Computed values

With DFT-PBEsol, we obtain for AuSn2 [Pnnm] a N(E) within ~0.2 eV of EF of 0.338 states/eV per atom, an isotropically averaged Drude plasma energy of 5.779 eV and a ρ × λ (directional average) of 15.25 10⁻¹⁶ Ω m².
With DFT-PBEsol, we obtain for LaZn2P2 [I4/mmm] (on the lattice of LaCu2P2) a minimum optical phonon frequency ω_min at the Γ point (imaginary modes negative) of 113.3 cm⁻¹.